Q: What does r²SCAN+U give for Sr3TiV2O9 (C2)?
A: The first-neighbor distance r(V–O) is 1.84 Å, the first-neighbor distance r(Ti–O) is 1.90 Å and the first-neighbor distance r(Sr–O) is 2.69 Å.

Q: What does r2SCAN give for Zr<sub>3</sub>NiIr<sub>2</sub>Zn<sub>2</sub>In (Amm2, No. 38)?
A: The first-neighbor distance r(Ni–Zn) is 2.46 Å, the first-neighbor distance r(Ni–In) is 2.58 Å, the first-neighbor distance r(Zr–Ni) is 2.67 Å and the first-neighbor distance r(Zr–Ir) is 2.72 Å.

Task: estimate the r2SCAN result for Y2Zn16In (R3m).
Answer: Zn–Zn nearest-neighbor distance 2.51 Å, first-neighbor distance r(Zn–In) 2.67 Å and first-neighbor distance r(Y–Zn) 3.00 Å

Task: estimate the r2SCAN result for Ti<sub>2</sub>RuRh<sub>9</sub> (P4/mmm, No. 123).
Answer: first-neighbor distance r(Ti–Rh) 2.66 Å, Rh–Rh nearest-neighbor distance 2.67 Å and first-neighbor distance r(Ru–Rh) 2.67 Å

Task: estimate the r2SCAN result for KSF5 (Pnma).
Answer: first-neighbor distance r(S–F) 1.60 Å and first-neighbor distance r(K–F) 2.77 Å

Q: What does r²SCAN+rVV10 give for CuInCl4 (I-4)?
A: The first-neighbor distance r(Cu–Cl) is 2.30 Å and the first-neighbor distance r(In–Cl) is 2.39 Å.

Q: What does r²SCAN+U give for Mn<sub>3</sub>Fe<sub>2</sub>V(PO<sub>4</sub>)<sub>6</sub> (P1, No. 1)?
A: The first-neighbor distance r(P–O) is 1.49 Å, the first-neighbor distance r(Mn–O) is 1.85 Å, the first-neighbor distance r(V–O) is 1.85 Å and the first-neighbor distance r(Fe–O) is 2.02 Å.

Task: estimate the r²SCAN+rVV10 result for K<sub>2</sub>Ce<sub>2</sub>InS<sub>6</sub> (C2/m, No. 12).
Answer: first-neighbor distance r(In–S) 2.62 Å, first-neighbor distance r(Ce–S) 2.77 Å and first-neighbor distance r(K–S) 3.18 Å

Q: What does r2SCAN give for MgZnO<sub>2</sub> (R-3m, No. 166)?
A: The first-neighbor distance r(Zn–O) is 1.74 Å and the first-neighbor distance r(Mg–O) is 2.10 Å.

Q: What does r2SCAN give for Er7Ni2Te2 (Imm2)?
A: The first-neighbor distance r(Er–Ni) is 2.75 Å and the first-neighbor distance r(Er–Te) is 3.10 Å.

Task: estimate the r2SCAN result for Y<sub>2</sub>Fe<sub>3</sub>Co (R-3m, No. 166).
Answer: first-neighbor distance r(Fe–Co) 2.58 Å and first-neighbor distance r(Y–Fe) 3.02 Å

Task: estimate the r²SCAN+rVV10 result for C<sub>12</sub>H<sub>9</sub>ClN<sub>2</sub>O<sub>4</sub>S (Cc, No. 9).
Answer: first-neighbor distance r(H–N) 1.02 Å, first-neighbor distance r(C–H) 1.08 Å, first-neighbor distance r(O–N) 1.22 Å, C–C nearest-neighbor distance 1.38 Å, first-neighbor distance r(O–S) 1.44 Å and first-neighbor distance r(C–Cl) 1.73 Å

Task: estimate the r2SCAN result for TaVCo (Imma, No. 74).
Answer: V–V nearest-neighbor distance 2.40 Å, first-neighbor distance r(V–Co) 2.44 Å and first-neighbor distance r(Ta–V) 2.83 Å

Task: estimate the r2SCAN result for La<sub>2</sub>PtZn<sub>5</sub> (Cmcm, No. 63).
Answer: Zn–Zn nearest-neighbor distance 2.49 Å, first-neighbor distance r(Pt–Zn) 2.57 Å and first-neighbor distance r(La–Zn) 3.10 Å

Q: What does r2SCAN give for LiSbS<sub>2</sub> (R-3, No. 148)?
A: The first-neighbor distance r(Sb–S) is 2.40 Å and the first-neighbor distance r(Li–S) is 2.61 Å.

Task: estimate the r2SCAN result for Hf<sub>4</sub>C<sub>2</sub>Bi (R-3m, No. 166).
Answer: first-neighbor distance r(Hf–C) 2.24 Å and first-neighbor distance r(Hf–Bi) 3.14 Å